DFT results

Crystal  Symmetry  Case  Theory  Result
Fe5Sn7  I4mm  Al substituting for Sn (site 1 of 3), 1 in 21  r²SCAN  cell parameter a 8.478 Å; c lattice constant 6.499 Å; mean distance between the dopant and its 5 nearest neighbours 2.665 Å; lattice volume change on a per-atom basis -1.212 %
BSe  R3m, rhombohedral  ultrathin sheet, 1L nanosheet  TASK  reciprocal of the direction-averaged inverse hole effective mass 3.417 m₀
Ca₄Ir  Pm3̄m, cubic  Fe-on-Ir substitution, sublattice concentration 1/8  r²SCAN  cell parameter a 5.610 Å; mean distance between the dopant and its 6 nearest neighbours 2.882 Å; lattice volume change on a per-atom basis 0.818 %
HfAg  P4/nmm  (001) surface, 13.1 Å film  GGA-PBEsol  near-Fermi-level density of states (DOS, window half-width ≈ 0.2 eV) 0.920 states/eV per atom
SrPtAl₂ (112̄0)  R3̄m, rhombohedral  slab thickness = 8.6 Å  MGGAC  work function 3.67 eV
C11b Ti₂Pd  -  Re-on-Ti substitution, sublattice concentration 1/18  r²SCAN  near-Fermi-level density of states (DOS, window half-width ≈ 0.4 eV) 0.782 states/eV per atom
Pt₅Cu₂Ga (100)  Pbam, orthorhombic  slab thickness = 8.1 Å  BEEF-vdW  near-Fermi-level density of states (DOS, window half-width ≈ 0.2 eV) 0.836 states/eV per atom
defect chalcopyrite ZnAl₂Te₄  -  -  vdW-DF-cx  theoretical max. energy gap near EF 1.835 eV; theoretical energy separation between the highest filled and lowest empty states 1.835 eV